Simulation summary

We ran r2SCAN on Rh2Zr2Ge (C2/c) and found that its unscreened free-electron (Drude) plasma energy is 2.59 eV, its smallest principal value of unscreened ħω_p is 2.20 eV, its lowest plasmon frequency is 16.52 eV, its solar absorptivity of the opaque material is 42 %, its VLT (10 nm film) is 22 % and its hyperbolic bandwidth is 0.00 eV.
When YRh2B (P6222) is calculated with r2SCAN, the unscreened free-electron (Drude) plasma energy is 2.65 eV, the smallest principal value of unscreened ħω_p is 2.44 eV, the lowest plasmon frequency is 11.27 eV, the solar absorptivity of the opaque material is 46 %, the VLT (10 nm film) is 25 % and the hyperbolic bandwidth is 0.00 eV.
When Ni5Si3 (I4cm) is calculated with r2SCAN, the unscreened free-electron (Drude) plasma energy is 2.51 eV, the smallest principal value of unscreened ħω_p is 1.62 eV, the lowest plasmon frequency is 19.61 eV, the plasmonic quality factor −ε_1/ε_2 at 633 nm is 0.03, the solar absorptivity of the opaque material is 45 % and the VLT (10 nm film) is 26 %.
We ran r2SCAN on Os3Th7 (P63mc) and found that its unscreened free-electron (Drude) plasma energy is 1.96 eV, its smallest principal value of unscreened ħω_p is 1.90 eV, its lowest plasmon frequency is 13.23 eV, its plasmonic quality factor −ε_1/ε_2 at 633 nm is 0.35, its solar absorptivity of the opaque material is 33 % and its VLT (10 nm film) is 18 %.